Q: What does PBEsol give for ordered Ni3Te1.5Se0.5 (space group R3)?
A: The average volume per atom is 16.4 Å³ per atom.

Task: estimate the LDA result for Pd5Ru (space group P-62m) (+3% uniaxial strain along [11-20]).
Answer: average volume per atom 14.2 Å³ per atom